Simulation summary

When CsInS2 (space group R-3m, No. 166) is calculated with DFT (r2SCAN), the atomic volume is 27 A^3/atom.
When SrMgAu2 (space group P4/mmm, No. 123) (in the CaMgAu2 lattice) is calculated with AM05 (remark: doubtful), the mean Fermi speed is 6.903 10⁵ m/s.
We ran DFT (r2SCAN) on KAcSn2Se4 (space group I4/mmm, No. 139) and found that its atomic volume is 30 A^3/atom.
When IrNiCu (space group I4mm, No. 107) (at 10 GPa) is calculated with hybrid DFT (HSE06), the lowest optical-branch frequency at the BZ center (negative for an imaginary mode) is 145.3 cm-1.
We ran rVV10 on WTe3Se8 (space group R-3m, No. 166) (at 2 GPa) and found that its atomic volume is 27 A^3/atom.
We ran PBEsol+SOC on TiZrCN (space group R3m) (on the lattice of HfZrCN) and found that its DOS near E_F (about ±0.2 eV) is 0.357 states/eV per atom and its mean Fermi speed is 5.806 10⁵ m/s.
We ran DFT (r2SCAN) on BeHgSi2P4 (space group I-4, No. 82) (remark: doubtful) and found that its electron effective mass m* is 0.42 m_e.
When ordered ZrSe1.5Te0.5 (space group P3m1, No. 156) is calculated with BEEF-vdW, the atomic volume is 29 A^3/atom.
We ran MS1 on SbPSSe2 (space group Cm, No. 8) (remark: doubtful) and found that its direction-averaged hole mass m_h (harmonic mean) is 0.437 m_e.
When Ca3AsBr3 (space group Pm-3m, No. 221) is calculated with SCAN, the calculated energy gap is 2.0 eV.
We ran r2SCAN+D3(BJ) on VPt2S5Se (space group P3m1, No. 156) and found that its enthalpy of formation is -0.7 eV per atom.
We ran DFT (r2SCAN) on InGaAl3Sb5 (space group Imm2) and found that its calculated energy gap is 1.0 eV.
We ran Stillinger-Weber (force field) on Cd4Zn3S6Se (space group R3m, No. 160) (biaxial ε_∥ = -1%, (0001) plane) and found that its lowest optical-branch frequency at the BZ center (negative for an imaginary mode) is 34.81 cm-1.
We ran PET-OMAD-S (machine-learned potential) on Ba2STe (space group R-3m) and found that its polycrystalline shear modulus in the Voigt-Reuss-Hill approximation is 20.31 GPa, its Hill-averaged Young's modulus is 51.42 GPa, its C11 is 61.56 GPa, its C12 is 21.06 GPa, its C13 is 27.49 GPa and its C33 is 54.18 GPa.
We ran DFT (r2SCAN) on RuSn2 (space group I4/mcm, No. 140) (biaxial ε_∥ = -1.6%, (100) plane) and found that its calculated energy gap is 0.0 eV.
When VGa (space group Cmcm, No. 63) (biaxial ε_∥ = +1.5%, (001) plane) is calculated with DFT (PBEsol), the atomic volume is 14 A^3/atom.
When hcp indium metal is calculated with DFT-LDA (remark: doubtful), the mean Fermi speed is 13.62 10⁵ m/s.
We ran hybrid DFT (HSE06) on Cs3CuF6 (space group P-1) and found that its enthalpy of formation is -2.4 eV per atom.
We ran DFT (r2SCAN) on Y2PdSn (space group Amm2, No. 38) and found that its DOS near E_F (about ±0.2 eV) is 0.520 states/eV per atom, its mean Fermi speed is 3.620 10⁵ m/s, its Drude plasma energy ħω_p averaged over directions is 2.841 eV and its direction-averaged ρλ is 26.45 10⁻¹⁶ Ω m².
When WV3N4 (space group Pmm2) is calculated with DFT (r2SCAN), the enthalpy of formation is -1.1 eV per atom.
When CaLaS2 (space group P4/mmm) is calculated with PET-OMAD-S (machine-learned potential), the atomic volume is 23 A^3/atom.
When PtPdTl (space group C2/m) is calculated with PET-OMat-S (machine-learned potential) (remark: without LO-TO splitting), the highest Γ-point phonon frequency is 155 cm-1.
When CaYC4 (space group Cmmm, No. 65) is calculated with hybrid DFT (HSE06) (remark: without LO-TO splitting), the highest Γ-point phonon frequency is 1863 cm-1.
When stannite CZSiS is calculated with vdW-DF2, the direction-averaged hole mass m_h (harmonic mean) is 0.499 m_e, the polycrystalline shear modulus in the Voigt-Reuss-Hill approximation is 31.26 GPa, the Hill-averaged Young's modulus is 80.41 GPa, the C11 is 90.12 GPa and the C12 is 49.61 GPa.